First-principles data

Q: What does HSE06 ΔSCF on r2SCAN+rVV10 geometries give for a Hf atom (in C7H11HfN; bonded to N and 5 C, and to 3 O of the surface) of the adsorbed product of the step O-H* + O-Hf(C5H5)(NMe2)2* → (O)2Hf(C5H5)(NMe2)* + HNMe2 (earlier: HfCp(NMe2)3 binds at O-H and loses NMe2 as HNMe2) on a-HfO2 (6.7 OH/nm²) (adsorbate coverage of 0.84 per nm²) (remark: its lab check passed, but had no case like this; one small patch, and a learned potential made the glass; the product may have lower forms; less sure for a transition metal in a compound)?
A: The Hf 4f7/2 CLS relative to the substrate component is 0.03 eV.